Calculations on trigonal Ca$_{2}$SnI$_{6}$ [P-31m] with r²SCAN+rVV10 yield a Ca phonon band center of 163 1/cm, a Sn phonon band center of 83 1/cm and an I phonon band center of 71 1/cm.